Within transition-state theory on HSE06-D3(BJ)//r2SCAN+rVV10, bis(ethylcyclopentadienyl)ruthenium adsorbed on a full inhibitor layer of butyl(dimethylamino)dimethylsilane (bound by SiMe2(nBu)(NMe2) + H* → SiC6H15* + C2H7N; 2.1 per nm²), less one molecule per cell, on amorphous SiO2 with 4.1 OH per nm² (1.45 nm² cell, gas at 10 Pa) (remark: not checked against measurements; one patch of a glass that a learned potential made; the slab has a lower form; with estimated vibrations) is found to have a log10(θ) at adsorption-desorption equilibrium for the intact molecule, 250 °C, reactions ignored of -4.0.